First-principles data

Calculations on a (0001) slab of AuMg3 (thickness ~8 Å, Ag replacing the outermost Mg atoms) with PBEsol yield an average nearest-neighbor distance ⟨dNN⟩ of 2.669 Å, a z_max − z_min of the atomic positions of 6.662 Å and a nearest-neighbour distance from a substitution site to the rest of the slab of 2.616 Å. Calculations on the (010) surface of MgV2O6 (space group C2/m) (3.5 Å film) with BLYP (remark: doubtful: it includes the strain energy of another functional's geometry) yield a specific surface energy of 0.26 J/m².